YTiGe$_4$ (Amm2); r2SCAN; cell volume per atom: 19 Å3/atom
Rb$_3$VO$_2$S$_2$ (Fmm2); HSE06; calculated E$_g$: 3.3 eV
HfCuZn$_2$ (Cmcm); r2SCAN; interband imaginary permittivity ε″ at 3 eV: 13; interband imaginary permittivity ε″ at 5 eV: 8.6
Pt$_5$SnSi (P4/mmm); r2SCAN; CIE L*: 81; redness (a*): 3; CIELAB b*: 0.00; chroma C*: 3
PdAu$_8$Zn$_2$ (C2/m); r2SCAN; palladium 4d density of states at the Fermi energy per eV per palladium atom: 0.35; gold 5d density of states at the Fermi energy per eV per gold atom: 0.087; zinc 3d density of states at the Fermi energy per eV per zinc atom: 0.006
CsSc2Cl7 (P21/m); r2SCAN+rVV10; n-type DOS effective mass: 3.9 m_e; N$_c$ at 300 K: 2e+20 per cm³; energy of the next conduction band above the lowest one: 0.08 eV; effective mass of holes: 9.5 m_e; hole DOS mass m$_{dh}$: 13 m_e; effective valence band density of states (300 K): 1.1e+21 per cm³
Cm$_2$Ti$_2$O$_5$S$_2$ (I4/mmm); r2SCAN; number of electrons in occupied 2p states per O atom: 4.8; occupied O 2p band centre relative to the VBM: -4.06 eV; number of electrons in occupied 3p states per S atom: 4.6; occupied S 3p band centre relative to the VBM: -1.88 eV
LiV(SO$_4$)$_2$ (P1); r2SCAN+U; total magnetic moment per atom: 0.2 μ_B/atom
BaCuMg$_2$Se$_4$ (Cmcm); HSE06; calculated E$_g$: 0.0 eV
ZrPd$_6$Al (P4/mmm); r2SCAN; intensity reflection coefficient at 450 nm: 65 %; intensity reflection coefficient at 550 nm: 61 %; intensity reflection coefficient at 633 nm: 58 %; intensity reflection coefficient at 650 nm: 59 %
TaVB$_4$ (P6/mmm); r2SCAN; intensity reflection coefficient at 450 nm: 49 %; intensity reflection coefficient at 550 nm: 61 %; intensity reflection coefficient at 633 nm: 72 %; intensity reflection coefficient at 650 nm: 73 %
Ta$_3$Mo$_2$Rh (Cmmm); r2SCAN; bulk elastic modulus: 247 GPa
HfZrIn$_2$ (P4/mmm); r2SCAN; ΔH$_f$: -0.3 eV/atom
CsIrHF$_6$ (P1); r2SCAN; E$_{VBM}$ − E$_{VBM}$(opposite spin): 0.25 eV; width of the fully spin-polarized energy window above the CBM: 2.14 eV
Na2C2O4 (P21/c); r2SCAN; out-of-plane (⊥ ab) electron effective mass m*: 2.1 m_e; effective electron mass in the a direction: 2.8 m_e; effective electron mass in the b direction: 6.6 m_e
Li2AcInO4 (I-42m); r2SCAN; average volume of lithium atoms by Bader partitioning: 3.2 Å³; average volume of indium atoms by Bader partitioning: 13.7 Å³; average volume of actinium atoms by Bader partitioning: 21.5 Å³; average volume of oxygen atoms by Bader partitioning: 15.9 Å³